formula, space group, system, functional, remark, result, lab value
lanthanum scandium indium oxide La4Sc3InO12, "P-1, triclinic", -, PBE, doubtful: it includes the strain energy of another functional's geometry, formation energy -3.26 eV/atom, -
ordered Sn0.125Si0.375Ge0.5, "C2, monoclinic", "B dopant on a Si site (BSi) (site 3 of 3), substitution level 1/12", PET-OMAD-S (machine-learned potential), -, substitution energy 0.55 eV, -
Ru-Ag compound RuAg, "R-3m, rhombohedral", -, PBEsol, -, density of states within about 0.4 eV of the Fermi level 1.258 states/eV per atom, -
molybdenum phosphide MoP2, "Cmc21, orthorhombic", "(010) slab, d_slab = 16.7 Å", PBEsol, -, work function 4.84 eV, -
Nb2Cr2CN, P21/m, "(010) surface, 6.1 Å film", PBEsol, "doubtful: a missing or small moment may come from starting with too little spin, or none", work function 3.86 eV, -
indium gallium aluminum nitride InGa2Al3N6, "Cm, monoclinic", "O dopant on a N site (ON) (next to 1 Al, 1 Ga and 2 In), substitution level 1/18", revTPSS, -, calculated widest gap near the Fermi level 1.770 eV; calculated gap between filled and empty levels 0.000 eV, -
MgZn3S4, P-43m, -, PBE, -, mean electronic relative permittivity 5.389; long-wavelength refractive index (mean over directions) 2.321; birefringence (extraordinary less ordinary index) 0.000, -
LiFe2ZnAs2, Pmma, "(110) surface, 5.8 Å film", PBEsol, doubtful, density of states within about 0.2 eV of the Fermi level 0.943 states/eV per atom, -
ScBiSb2Se6, -, sheet, LDA, doubtful, ionization potential 6.02 eV, -
ordered In0.2Ga0.8As(11-20) surface, "R3m, rhombohedral", d_slab = 6.1 Å, LDA, -, calculated smallest direct gap 0.537 eV, "In0.2Ga0.8As (alloy, F-43m): band gap 1.13 eV (film, 300 K, direct, epitaxial single crystal on (100) GaAs, n = 1e17 to 1e18 cm-3, electroreflectance)"
Na4MgTe2BrCl, "I4mm, tetragonal", -, LDA, -, volume 24.7 Å³/atom, -
yttrium silver oxide YAgO2, "P63/mmc, hexagonal", "Cl dopant on an O site (ClO), substitution level 1/16", PBEsol0, -, calculated widest gap near the Fermi level 2.775 eV; calculated gap between filled and empty levels 0.000 eV, -
SiO2, -, "(110)-oriented slab, ~12 Å thick, outermost O replaced by S", PBE0@PBE, -, calculated smallest direct gap 5.264 eV, -
Hf-Rh compound HfRh3, "Pm-3m, cubic", "Ti dopant on a Hf site (TiHf), substitution level 1/8", revTPSS, -, density of states within about 0.4 eV of the Fermi level 0.834 states/eV per atom, -
H2FeO2, -, sheet, r2SCAN, doubtful: two programs disagree under PBEsol, work function 1.36 eV, -
Hf2TiCN2, P3m1, "Se substituting for C, 1 in 4", PBE, -, density of states within about 0.4 eV of the Fermi level 0.298 states/eV per atom, -
SiS2, "P21/c, monoclinic", "isolated sheet, 1-layer slab", HSE06@PBE, -, calculated band gap 4.39 eV, -
zirconium titanium niobium nitride Zr2Ti2NbN5, "C2/m, monoclinic", "(100) slab, d_slab = 4.5 Å", r2SCAN, -, work function 3.61 eV, -
ordered InSe0.5S0.5, "P-3m1, trigonal", "isolated sheet, 1-layer slab", HSE06@PBE, -, calculated smallest direct gap 2.552 eV, -
cadmium mercury zinc sulfide Cd2Hg2ZnS5, "Imm2, orthorhombic", -, revPBE+D3, -, electron effective mass 0.10 m_e, -
bcc Sr(001) surface, -, d_slab = 16.3 Å, r2SCAN, -, calculated band gap 0.00 eV, "bulk Sr (phase not stated): band gap 0 eV (metallic, no gap)"
Fe-Ni compound Fe2Ni3, "C2/m, monoclinic", "(100) slab, d_slab = 3.5 Å", r2SCAN, -, magnetic moment 1.68 μB/atom, -
MgPbSSe, R3m, "(11-20) surface, 8.1 Å film", LDA, -, electron affinity 3.64 eV, -
tantalum niobium carbide TaNb2C3, "P-3m1, trigonal", "(10-10) slab, d_slab = 5.4 Å", PBEsol, -, work function 4.07 eV, -
Sr-Ga-In compound SrGa2In2, "Imm2, orthorhombic", "(010) slab, d_slab = 9.8 Å", PBE+D4, doubtful: it includes the strain energy of another functional's geometry, surface energy 0.65 J/m2, -
AuAg9In2, P4/mmm, -, r2SCAN+rVV10, doubtful: it includes the strain energy of another functional's geometry, formation energy -0.06 eV/atom, -
Ti2CN(10-10) surface, "R-3m, rhombohedral", d_slab = 4.3 Å, PBE, doubtful: it includes the strain energy of another functional's geometry, surface energy 3.28 J/m2, -
hafnium sulfide HfS2, -, "neutral vacant S site (VS) in a sheet, 36 atoms per supercell", HSE06, "doubtful: the step to a band edge, which was taken from another method's bands, may not hold here", electron affinity 4.73 eV, -
CuPt-ordered GaAs0.5Sb0.5(11-20) surface, "R3m, rhombohedral", d_slab = 8.3 Å, PBE+D3(BJ), -, calculated band gap 0.76 eV, "bulk GaAs0.5Sb0.5 (alloy, F-43m): band gap 0.81 eV"
tetragonal ZrO2(100) surface, -, d_slab = 7.2 Å, HSE06@PBE, -, calculated smallest direct gap 5.373 eV, "ZrO2 (tetragonal, P42/nmc): smallest direct gap 5.87 eV (film, nanostructure, 5 nm layers in Al2O3 nanolaminate, Al2O3 absorption subtracted, optical transmission and reflection)"
Ga2Al3NP4, "Cm, monoclinic", -, PBEsol, doubtful, electron effective mass 0.46 m_e, -
Co-Cu compound CoCu, "P-6m2, hexagonal", "(11-20) slab, d_slab = 6.1 Å", PBEsol, -, mean distance to the nearest neighbour 2.356 Å; distance between the film's outermost nuclei 4.908 Å; shortest distance between two atoms 2.281 Å, -